crystal, space group, case, theory, remark, calculated largest gap near EF [eV]
Pb7Se5Te2, C2/m, "neutral Pb vacancy (site 4 of 4), 42-atom cell", DFT-HSE06, "doubtful: the k-mesh, or the interpolation on it, may be too coarse", 0.786